First-principles data

With r²SCAN on HSE06 geometries, we obtain for a defect pair of C at the O position and N at the O position in alpha-Al2O3 (charge 0, spin 1/2, about C1 symmetry, nucleus: Al with 5 O at 1.87 to 2.00 Å and 1 C at 2.04 Å, 2.04 Å from the atom with the most spin) a quadrupole coupling eQVzz/h of ²⁷Al of -6.66 MHz and a net spin on the atom (in its Voronoi cell) of 0.026 electrons.